Crystal & Space group & Theory & Result \\
\hline
ordered W$_{8.5}$Mo$_{1.5}$S$_{19}$ & Imm2 & HSE06 hybrid DFT & theoretical energy band gap 1.0 eV \\
Cr23C6-type Fe23B6 & Fm-3m & r2SCAN meta-GGA & net magnetization 2.0 μB/atom \\